At the r2SCAN+rVV10 level, the reaction In-O-H* + SiH3(NiPr2) → In-O-SiH3* + HNiPr2 (next cycle's ligand exchange; following O-H* + InMe3 → O-InMe2* + CH4 and then O-InMe2* + H2O → O-InMe(OH)* + CH4 and then O-InMe(OH)* + H2O → O-In(OH)2* + CH4; the grafted In is bonded to one O and one OH of the surface) on α-cristobalite SiO2(101) with 4.9 single silanols per nm² (1.63 nm² cell) (remark: this method missed its lab check on barriers; a barrierless path may exist; a lower path may exist; other bonds change too; the starting surface has a lower form) shows a reverse barrier (from the adsorbed products) of 1.56 eV and an overall barrier (largest rise from any state to a later one, desorption included) of 1.42 eV.